ScAsSeTe2, freestanding sheet | PW91 (remark: doubtful) | IP 5.67 eV
Hf2Zr3SiCN3 (space group Imm2) | vdW-DF-C09 (remark: doubtful: it includes the strain energy of another functional's geometry) | heat of formation -1.49 eV/atom
NbWMo2 (space group Cmm2), (010) surface, 9.1 Å film | DFT-PBEsol | work function φ 4.27 eV
tetragonal ordered Mg0.5Zn0.5O (space group P4/mmm, #123) | DFT-PBEsol | bulk elastic modulus 166 GPa
BiSbSe3, Zr substituting for Bi in a sheet, 1 in 7 | DFT-PBEsol | a-axis lattice constant 4.068 angstrom | vertical height h between the lowest and highest atoms 6.880 angstrom | average distance from the impurity site to the 6 nearest atoms 2.713 angstrom | change in the in-plane area per atom 0.581 %
monoclinic ordered In0.5Ga0.5P0.25As0.75 (space group Cm, #8), (010) face, 6.2 Å thin film | PW91 (remark: doubtful: it includes the strain energy of another functional's geometry) | E_surf 0.52 J/m2
gallium nitride (GaN), (10-10) face, 11.2 Å thin film | GLLB-SC | calculated E_gap 2.85 eV [measured: bulk GaN (2H, P63mc): band gap = 3.4 eV]
cubic hafnium silicate (HfSiO4) (space group F-43m, #216), (110) face, 8.7 Å thin film | DFT-PBEsol | IP 5.88 eV
wurtzite indium arsenide (space group P6_3mc, #186), (10-10) face, 11.3 Å thin film | RPBE | electron affinity (EA) 4.04 eV [measured: InAs (zincblende, F-43m): electron affinity = 4.9 eV (298 K)]
monoclinic MgCd2C3N6 (space group C2/m, #12), (010) face, 15.5 Å thin film | r2SCAN+rVV10 (remark: doubtful: it includes the strain energy of another functional's geometry) | E_surf 0.77 J/m2
millerite (NiS) (space group R3m), (11-20) surface, 4.7 Å film | DFT-r2SCAN | density of states within about 0.2 eV of the Fermi energy 0.686 states/eV per atom
rhombohedral PdNi (space group R-3m, #166), (10-10) face, 3.8 Å thin film | DFT (LDA) | work function φ 5.30 eV